Computed values

wurtzite zinc(II) selenide, (0001) biaxial strain, ε = -1% | PBE | strain normal to the (0001) plane 0.559 %
TaTiSi2 in R-3m, -3% biaxial strain in the (0001) plane | PBEsol | strain normal to the (0001) plane 4.320 %
lutetium trifluoride in #164, (0001) biaxial strain, ε = -1.2% | PBE | strain normal to the (0001) plane 0.206 %
silver copper chloride AgCuCl2 in #156, (0001) biaxial strain, ε = -1.2% | PBE | strain normal to the (0001) plane 1.217 %
MgZnGe2O6 in R3, -2% biaxial strain in the (0001) plane | PBEsol | strain normal to the (0001) plane 1.388 %
calcite-type InBO3 in R-3c, -1% biaxial strain in the (0001) plane | PBEsol | strain normal to the (0001) plane 1.260 %
titanium tantalum aluminum carbide TiTa7Al2C6 in #156, (0001) biaxial strain, ε = -1.5% | r2SCAN | strain normal to the (0001) plane 1.087 %
Co3ZnSi5 in P3m1, +2.4% biaxial strain in the (0001) plane | PBE | strain normal to the (0001) plane -2.526 %
titanium bismuth iron oxide TiBiFe2O6 in #146, (0001) biaxial strain, ε = +4.5% | PBEsol | strain normal to the (0001) plane -5.582 %
hexagonal GeSb4Te7 in P-3m1, +0.5% biaxial strain in the (0001) plane | rev-vdW-DF2 | strain normal to the (0001) plane -0.534 %
In3P2As in #156, (0001) biaxial strain, ε = -1% | r2SCAN | strain normal to the (0001) plane 0.580 %
CuPt-ordered In2PAs, (0001) biaxial strain, ε = +1% | PBEsol | strain normal to the (0001) plane -0.610 %
cesium tungsten chloride CsW3Cl9 in #147, (0001) biaxial strain, ε = -0.8% | r2SCAN | strain normal to the (0001) plane 0.563 %
Mg3SeTe2 in #156, (0001) biaxial strain, ε = -1% | PBEsol | strain normal to the (0001) plane 0.844 %
TiTaC2 in R-3m, -0.5% biaxial strain in the (0001) plane | PBEsol | strain normal to the (0001) plane 0.327 %
hcp copper in #194, (0001) biaxial strain, ε = -2% | PBEsol | strain normal to the (0001) plane 1.293 %
W3VS8 in P-6m2, -2.25% biaxial strain in the (0001) plane | PBE+D3(BJ) | strain normal to the (0001) plane 0.775 %
lithium hafnium oxide Li8HfO6 in #148, (0001) biaxial strain, ε = +1% | PBE | strain normal to the (0001) plane -0.588 %
wurtzite zinc telluride in #186, (0001) biaxial strain, ε = +2.4% | PBE | strain normal to the (0001) plane -1.160 %
MgCdZn2S4 in P3m1, +1% biaxial strain in the (0001) plane | PBEsol | strain normal to the (0001) plane -0.752 %
titanium tin sulfide TiSn2S6 in #164, (0001) biaxial strain, ε = +1.2% | PBE+D3(BJ) | strain normal to the (0001) plane -0.880 %
tin lead silicide Sn2Pb3Si3 in #160, (0001) biaxial strain, ε = +1% | PBE | strain normal to the (0001) plane -0.501 %
Sc2Ge3Te6 in #160, (0001) biaxial strain, ε = -1% | rev-vdW-DF2 | strain normal to the (0001) plane 1.075 %
TiSiC2 in #156, (0001) biaxial strain, ε = +3% | PBEsol | strain normal to the (0001) plane -1.890 %